1. SnPtS$_4$ (space group P2/m), 2D form, 1-layer: r2SCAN+rVV10 ionization potential 6.39 eV
2. TaS$_2$, Sb dopant on a Ta site in a sheet, 1/12 substitution: DFT (r2SCAN) work function 5.31 eV
3. As (space group Cmce), substitutional Ge, 1/24 substitution: PBE+D3(BJ) substitution energy 0.40 eV
4. L10 PdAu(1 1 0) surface (space group P4/mmm), film thickness 6.0 Å: DFT (r2SCAN) (remark: doubtful: it includes the strain energy of another functional's geometry) surface energy 1.44 J/m²
5. ordered Si$_{0.5}$Ge$_{0.5}$ (space group C2/m), neutral Ge-on-Si antisite (site 3 of 3), 36 atoms per supercell: GFN1-xTB (tight binding) theoretical widest gap near the Fermi level 0.274 eV, theoretical gap between filled and empty levels 0.274 eV [expt.: Si0.5Ge0.5 (alloy, amorphous): optical gap = 1.45 eV (film, hydrogenated a-Si,Ge:H, about 50 at.% Ge, glow discharge, Tauc plot)]
6. SnSi$_2$(11$\bar{2}$0) surface (space group P$\bar{3}$m1), slab thickness 4.1 Å, H-passivated: hybrid DFT (HSE06) electron affinity 2.84 eV
7. TaMoN$_2$ (space group P$\bar{3}$m1): DFT (PBEsol) lattice constant a 2.863 Å, lattice constant c 5.735 Å, density 12.44 g/cm³, mean distance to the nearest neighbour 2.183 Å, shortest distance between two atoms 2.179 Å
8. ScYAlN$_3$ (space group P3m1): DFT (PBEsol) (remark: doubtful: the gap is so narrow that the bands may be crossed or inverted) theoretical band gap 0.13 eV
9. ordered Ga$_{0.5}$Al$_{1.5}$O$_3$ (space group R3), Hg dopant on an Al site (site 3 of 3), 1/12 substitution: PET-OMat-S (machine-learned potential) substitution energy 9.65 eV
10. AuI (space group P4$_2$/ncm), 2D form, number of layers: 3: HSEsol theoretical band gap 2.25 eV
11. Fe5CoNi2 (space group Cmm2), (010) surface, 3.8 Å film: MACE-MPA-0 (machine-learned potential) surface energy 2.13 J/m²
12. ordered Sb$_2$Se$_{0.75}$S$_{2.25}$ (space group Pm): DFT (r2SCAN) (remark: doubtful: it includes the strain energy of another functional's geometry) energy of mixing from Sb2Se3 and Sb2S3 in the Pnma structure 2.145 meV/atom